Simulation summary

According to r2SCAN, monoclinic Ca2Hf2ZrO8 in C2/m has an effective mass of electrons of 1.02 mₑ.
According to vdW-DF2, monoclinic BaSe6 in C2/c (remark: doubtful: it includes the strain energy of another functional's geometry) has a formation energy per atom of -0.48 eV/atom.
At the r2SCANh level, monoclinic Cd2Zn4S2TeSe3 in Cm (+2% axial strain in the [001] direction) shows a calculated energy gap of 1.71 eV.
At the PBEsol level, cubic Hf3NbN in Pm-3m shows an isotropic Poisson ratio (VRH) of 0.269, a longitudinal wave speed cL in a polycrystal of 4.939 km s⁻¹, a polycrystalline shear wave velocity of 2.775 km s⁻¹ and a Debye temperature ΘD from the average sound velocity of 357.0 K.